Calculated properties

Q: What does Stillinger-Weber (force field) give for tetragonal Hg3SeTe2 [I-4m2, tetragonal]?
A: The lowest q = 0 optical phonon frequency ν_opt (minus sign if imaginary) is 45.49 cm⁻¹.

Q: What does PBEsol give for ZrPt2Si3 [I4/mmm]?
A: The calculated band gap E_g is 0.00 eV.

Q: What does MACE-MPA-0 (machine-learned potential) give for spinel Ni2GeO4 (+3% uniaxial strain along [110], other dimensions held)?
A: The strain energy E_s is 9.137 meV/atom and the longitudinal stress in uniaxial tension (+) or compression (−) is 9.273 GPa.

Q: What does PET-OMat-S (machine-learned potential) give for hexagonal NiAuCu3In [P-6m2, hexagonal] (remark: without LO-TO splitting)?
A: The highest-frequency Γ mode without LO–TO splitting is 223 cm⁻¹.